Simulation summary

* amorphous InGaZnO4 with 6.9 OH per nm², Ti atom (bonded to 4 Cl, and to O of the surface) of intact adsorbed TiCl4, coverage 0.86 per nm²: r2SCAN ΔSCF on r2SCAN+rVV10 geometries (remark: not checked against measurements; one small patch, and a learned potential made the glass; the surface is metastable, as it has a lower form; a bond of the surface opens; less sure, as electrons probably drifted into a level that the hole pulls down; less sure for a transition metal in a compound) Ti 2p3/2 chemical shift referenced to the titanium atom bonded to 4 Cl in the free TiCl4 molecule -2.52 eV, screening contribution to the Ti 2p3/2 binding energy shift with respect to Ti bound to 4 Cl atoms in gaseous TiCl4 -1.30 eV